* α-germanium monosulfide, ε_biax = -1.2% in the (100) plane: rev-vdW-DF2 conduction-band effective mass 0.25 m₀
* PbSnO2, sheet, +1.5% uniaxial strain along a shortest lattice vector: MACE-MPA-0 (machine-learned potential) strain energy per atom 0.028 meV atom⁻¹, uniaxial membrane stress (negative in compression) 0.016 N/m
* C3MoSi2 in #156: DFT (PBE) cell volume per atom 11 Å3/atom
* Ag3Co in #187, ε_biax = -2% in the (0001) plane: EAM (force field) strain energy per atom 9.686 meV atom⁻¹, mean biaxial stress (tension positive) -5.218 GPa